Computed values

Calculations on an In atom (with a share of the trapped electrons; neighbours O at 2.07, 2.17, 2.25 and 2.40 Å; nearest metal In at 2.92 Å; 3.01 Å from the defect) at interstitial H (charge -1; as a hydroxyl; nearest metals In at 2.5 Å, In at 2.7 Å, Zn at 2.7 Å, In at 2.7 Å and In at 2.9 Å) in underdense amorphous InGaZnO4 of density 5.53 g/cm³ with r2SCAN ΔSCF (remark: not checked against measurements; a learned potential made the glass; metals trap two of the electrons, and in HSE06 such forms are almost never as stable as charge +1; includes a lasting rearrangement of the glass; without the cell's charged background, about 0.2 eV higher per unit of positive charge) yield a XPS chemical shift ΔE_b of the In 3d level relative to its mean in the defect-free film of -0.13 eV.

Calculations on the reaction BH3(g) → BH2* + H* (dissociative adsorption) at the two atoms of one dimer (bare Ge and bare Ge) on clean Si(001)-2×1 capped by two atomic layers of Ge (cell cross-section 2.36 nm² parallel to the surface) with transition-state theory on HSE06-D3(BJ)//r2SCAN+rVV10 (remark: r2SCAN+rVV10 missed its lab check on barriers) yield a log10(k/s⁻¹) from the adsorbed state at 400 °C of 12.2.